Within r2SCAN meta-GGA, a (001) slab of Sc2GaSi (scandium gallium silicide) (Amm2) is found to have a surface energy of 1.10 J/m2. Within r2SCAN meta-GGA, the (211) surface of Ta2N (P42/mnm) is found to have a surface energy of 2.53 J/m2. the Ca3MgAlCO2N(10-17) surface (R3m) was studied in r2SCAN meta-GGA, where its surface energy equals 1.01 J/m2. Within r²SCAN+rVV10, the BiSbTe3(01-18) surface (R3m) is found to have a surface energy of 0.35 J/m2.